## PdNi6AuIn4 [Pmm2], +1.6% biaxial strain in the (001) plane, other dimensions held
SevenNet-0 (machine-learned potential) results
ΔE vs. the undeformed cell: 6.434 meV/atom
average of the two in-plane principal stresses (tension taken as positive): 3.741 GPa

## FeCo6Pt [P4/mmm], +1.5% biaxial strain in the (110) plane
PET-OMat-S (machine-learned potential) results
ΔE vs. the undeformed cell: 5.598 meV/atom
average of the two in-plane principal stresses (tension taken as positive): 5.048 GPa

## Ag6 In1 Sn1 [P4/mmm], +3% biaxial strain in the (001) plane, other dimensions held
PET-OMat-S (machine-learned potential) results
ΔE vs. the undeformed cell: 14.63 meV/atom
average of the two in-plane principal stresses (tension taken as positive): 3.660 GPa

## Ga4 S1 Se2 Te1 [R3m], +1.5% biaxial strain in the (0001) plane
PET-OMAD-S+D3(BJ) (machine-learned potential) results
ΔE vs. the undeformed cell: 3.539 meV/atom
average of the two in-plane principal stresses (tension taken as positive): 1.577 GPa

## Cd3 Mg1 Te5 Zn1 [Cm], +2% biaxial strain in the (001) plane
SevenNet-l3i5 (machine-learned potential) results
ΔE vs. the undeformed cell: 3.856 meV/atom
average of the two in-plane principal stresses (tension taken as positive): 0.885 GPa

## MgZn3O4 [P3m1], +0.5% biaxial strain in the (0001) plane
GGA-PBE results
ΔE vs. the undeformed cell: 0.351 meV/atom
average of the two in-plane principal stresses (tension taken as positive): 1.028 GPa

## Cd1 O4 Zn3 [P3m1], -1.5% biaxial strain in the (0001) plane
GGA-PBEsol results
ΔE vs. the undeformed cell: 3.644 meV/atom
average of the two in-plane principal stresses (tension taken as positive): -2.672 GPa

## Ga1 In1 N3 Sc1 [Imm2], +2.4% biaxial strain in the (001) plane, other dimensions held
PET-OMat-S (machine-learned potential) results
ΔE vs. the undeformed cell: 14.40 meV/atom
average of the two in-plane principal stresses (tension taken as positive): 6.469 GPa

## lead zirconate titanate 50/50 [P4mm], +1.2% biaxial strain in the (001) plane
GGA-PBEsol results
ΔE vs. the undeformed cell: 2.177 meV/atom
average of the two in-plane principal stresses (tension taken as positive): 2.219 GPa

## Si2GeO6 [C222], -1.6% biaxial strain in the (001) plane
PET-OMat-S (machine-learned potential) results
ΔE vs. the undeformed cell: 2.751 meV/atom
average of the two in-plane principal stresses (tension taken as positive): -1.870 GPa

## rocksalt silver(I) chloride [Fm-3m], +3% uniaxial strain along [001], other dimensions held
r2SCAN meta-GGA results
ΔE vs. the undeformed cell: 3.672 meV/atom
uniaxial stress (+ tensile, − compressive): 1.722 GPa

## Bi2 Ge1 Te4, atomically thin sheet, -1.6% biaxial strain in its plane
GGA-PBEsol results
ΔE vs. the undeformed cell: 3.967 meV/atom
average in-plane stress (tensile positive): -1.824 N/m

## HfVS4, sheet, +1.6% uniaxial strain in its plane, at right angles to a shortest lattice vector
MACE-MPA-0 (machine-learned potential) results
ΔE vs. the undeformed cell: 1.767 meV/atom
in-plane uniaxial stress (+ tensile, − compressive): 1.008 N/m

## Pb4SnSe5 [I4/mmm], +1% biaxial strain in the (001) plane
GGA-PBE results
ΔE vs. the undeformed cell: 2.192 meV/atom
average of the two in-plane principal stresses (tension taken as positive): 1.181 GPa

## Ga3 K2 Mg3 [R3m], +1.12% shear strain between [11-20] and [1-100]
PET-OMat-S (machine-learned potential) results
ΔE vs. the undeformed cell: 0.057 meV/atom
shear stress: 0.061 GPa

## MgZnO2 [C2/m], -1.5% biaxial strain in the (001) plane
PET-MAD-S 1.6 (machine-learned potential) results
ΔE vs. the undeformed cell: 4.432 meV/atom
average of the two in-plane principal stresses (tension taken as positive): -5.123 GPa

## lead(II) selenide, atomically thin sheet, +4.8% biaxial strain in its plane
optB88-vdW results
ΔE vs. the undeformed cell: 41.32 meV/atom
average in-plane stress (tensile positive): 2.408 N/m

## Al2 Co1 Ru1 [I4/mmm], +2% uniaxial strain along [100], other dimensions held
PW91 results
ΔE vs. the undeformed cell: 5.304 meV/atom
uniaxial stress (+ tensile, − compressive): 6.472 GPa

## La1 Nd3 O14 Zr4 [R-3m], -3% biaxial strain in the (11-20) plane
GGA-PBEsol results
remark: doubtful: the reference from which the result counts may be unsound
ΔE vs. the undeformed cell: 11.31 meV/atom

## Nb1 Si4 Ti1 [F222], -1.2% biaxial strain in the (010) plane
PET-OMat-S (machine-learned potential) results
ΔE vs. the undeformed cell: 5.601 meV/atom
average of the two in-plane principal stresses (tension taken as positive): -5.239 GPa

## Ga2InN3 [P-3m1], -2% uniaxial strain along [11-20]
GFN1-xTB (tight binding) results
ΔE vs. the undeformed cell: 2.467 meV/atom
uniaxial stress (+ tensile, − compressive): -3.363 GPa

## As1 Ga4 N2 P1 [P3m1], +2.25% uniaxial strain along [0001]
MACE-MPA-0 (machine-learned potential) results
ΔE vs. the undeformed cell: 3.255 meV/atom
uniaxial stress (+ tensile, − compressive): 2.749 GPa

## C3 Mo2 Si1 Ti2 [P63/mmc], -2.4% biaxial strain in the (0001) plane
SevenNet-0 (machine-learned potential) results
ΔE vs. the undeformed cell: 9.550 meV/atom
average of the two in-plane principal stresses (tension taken as positive): -5.376 GPa

## Hf1 S1 Se1 [P2/m], +2.25% biaxial strain in the (100) plane, other dimensions held
PBE+D3(BJ) results
ΔE vs. the undeformed cell: 9.695 meV/atom
average of the two in-plane principal stresses (tension taken as positive): 3.240 GPa